formula	case	theory	Wiberg bond index of the Si–P bond to the leaving group	charge of the central Si in Knizia's intrinsic atomic orbital scheme [e]	IAO charge q(P) of the leaving atom [e]
first intermediate in the aqueous cleavage of the Si-P bond of SiH2(OH)-PH2 (a cluster model of phosphorus-doped silicon) by OH⁻ with N(CH3)4⁺	3 further explicit waters, etchant at 1 mol/L, its parts already together, associative path; at this point: adduct	ωB97M-V/SMD//B3LYP-D4	0.65	1.13	-0.41